Q: What does r2SCAN+rVV10 give for a Zr(0001) (P6_3/mmc)/Ge(100) (Fd-3m) junction?
A: The shortest distance across is 2.67 Å and the interface dipole is 0.0122 eV.

Q: What does r2SCAN+rVV10 give for P-421c Pd4S(100) on C2/c Rb2PaF7(11-1)?
A: The shortest distance across is 2.23 Å and the interface dipole is 1.32 eV.

Task: estimate the r2SCAN+rVV10 result for an YSi(001) (Cmcm)/SrTa4O11(11-20) (P6_322) junction.
Answer: shortest distance across 1.75 Å

Task: estimate the r2SCAN+rVV10 result for an Au(111) (Fm-3m)/ErNiSb(110) (F-43m) junction.
Answer: shortest distance across 2.62 Å and interface dipole 1.49 eV

Task: estimate the r2SCAN+rVV10 result for a FeRh(111) (Pm-3m)/Ge2Sb2Te5(0001) (P-3m1) junction.
Answer: shortest distance across 2.74 Å and interface dipole 0.429 eV

Q: What does r2SCAN+rVV10 give for a ZnGa2O4(100) (Fd-3m)/GaAs(100) (F-43m) junction, lattice match 2?
A: The shortest distance across is 1.89 Å and the interface dipole is -0.0249 eV.

Task: estimate the r2SCAN+rVV10 result for an Au(110) (Fm-3m)/RbHoS2(10-14) (R-3m) junction.
Answer: shortest distance across 2.42 Å and interface dipole 1.98 eV

Q: What does r2SCAN+rVV10 give for a MnPt(110) (P4/mmm)/Zn3Mo2O9(001) (P2_1/m) junction?
A: The shortest distance across is 2.03 Å and the interface dipole is 0.252 eV.

Q: What does r2SCAN+rVV10 give for a Ti5Te4(110) (I4/m)/NaI(100) (Fm-3m) junction?
A: The shortest distance across is 3.26 Å and the interface dipole is 0.263 eV.

Q: What does r2SCAN+rVV10 give for an Al(111) (Fm-3m)/MnPS3(001) (C2/m) junction?
A: The shortest distance across is 3.22 Å and the interface dipole is -0.0605 eV.

Task: estimate the r2SCAN+rVV10 result for a TiAl3(112) (I4/mmm)/AlSb(110) (F-43m) junction.
Answer: shortest distance across 2.68 Å and interface dipole -0.110 eV

Task: estimate the r2SCAN+rVV10 result for a TaSb2(20-1) (C2/m)/KCl(100) (Fm-3m) junction.
Answer: shortest distance across 3.59 Å and interface dipole 0.446 eV

Q: What does r2SCAN+rVV10 give for a Co2AlSi2(11-20) (P-3m1)/ZrO2(11-1) (P2_1/c) junction?
A: The shortest distance across is 1.77 Å and the interface dipole is 1.06 eV.

Q: What does r2SCAN+rVV10 give for a Pd4Se(100) (P-42_1c)/CaSnO3(10-14) (R-3) junction?
A: The shortest distance across is 2.09 Å and the interface dipole is 0.189 eV.

Q: What does r2SCAN+rVV10 give for a TiAl3(112) (I4/mmm)/BeO(10-10) (P6_3mc) junction?
A: The shortest distance across is 1.99 Å and the interface dipole is 0.617 eV.

Q: What does r2SCAN+rVV10 give for a Rh(100) (Fm-3m)/SrO(100) (Fm-3m) junction, lattice match 2?
A: The shortest distance across is 2.19 Å and the interface dipole is 2.69 eV.